DFT results

compound & case & functional & remark & N Bader charge (ground state) [e] & final-state partial charge on N from Bader analysis, including the charge of the core hole [e] & adsorbate's uptake of Bader electrons in response to core ionisation (overstates the charge transfer) \\
\hline
bare (0001) face of beta-Si3N4 & N atom (bonded to 2 C and Sn; N-C 1.37 to 1.46 Å, N-Sn 2.10 Å) of intact adsorbed Sn(NMe2)4, surface coverage 0.67 nm⁻² & r²SCAN on r²SCAN+rVV10 geometries & the surface is metastable, as it has a lower form & -1.32 & -1.22 & 0.28 \\